DFT results

Ba2SrTeO6 (R-3) / HSE06 hybrid DFT / computed Eg 5.39 eV
GdBiS3 (Pnma) / r2SCAN meta-GGA / shear modulus of elasticity 26 GPa / modulus of elasticity 66 GPa